Simulation summary

* Ti4C2SbP(11-20) surface (P-6m2, #187), 7.9 Å film: MVS mean density of states in a window of roughly ±0.2 eV centred on EF 0.418 states/eV per atom
* LaSc2Ga2(100) surface (I4/mmm, #139), 8.8 Å film: rMS-RPBEl mean density of states in a window of roughly ±0.2 eV centred on EF 1.130 states/eV per atom